Task: estimate the r2SCAN result for orthorhombic Pt$_2$NiCa$_2$ [Immm] (remark: metallic, and in good metals electrons carry most of the heat).
Answer: carrier thermal conductivity at 300 K according to the Wiedemann–Franz law 51 W m-1 K-1, B/G ratio 2.41, longitudinal sound velocity v$_L$ 4.15 km s⁻¹, transverse sound velocity 2.15 km s⁻¹, Debye-averaged speed of sound 2.40 km s⁻¹, Θ$_D$ 264 K and κ$_{min}$ 0.64 W m-1 K-1